We ran r²SCAN on Y3Pd2Al (P4/mmm) and found that its density of states within about 0.2 eV of the Fermi level is 0.553 states/eV per atom, its Drude plasma energy (mean over directions) is 4.689 eV, its Drude plasma energy (in the basal plane) is 4.886 eV, its Drude plasma energy (along c) is 4.269 eV, its resistivity times mean free path, ρλ (mean over directions) is 13.49 10⁻¹⁶ Ω m² and its resistivity times mean free path, ρλ (in the basal plane) is 12.34 10⁻¹⁶ Ω m².